First-principles data

TPSS predicts that rhombohedral GeSi11C2 (R3m) (+2.4% biaxial strain in the (0001) plane, other dimensions held) has a density of states within about 0.4 eV of the Fermi energy of 0.085 states/eV per atom.

Experimentally, CoGa (Pm-3m) has a formation enthalpy of -71 kJ/mol (B2). GGA-PBE predicts that B2 CoGa (Pm-3m) has an enthalpy of formation of -0.25 eV/atom.